DFT results

At the r²SCAN level, Ta2Nb2W3As2 (space group I4/mmm) shows a bulk modulus K of 142 GPa.

According to r2SCAN+rVV10, S<sub>4</sub>Se<sub>3</sub>Ta<sub>17</sub> (space group #99) has a heat of formation of -0.47 eV atom⁻¹.

At the r2SCAN+rVV10 level, the (10-10) surface of KWO3 (space group P63/mmc) shows a specific surface energy of 1.37 J/m2.

According to r2SCANh, Ba16Ag15Sb15PH (space group Amm2) has a magnetic moment of 0.00 Bohr magnetons per atom.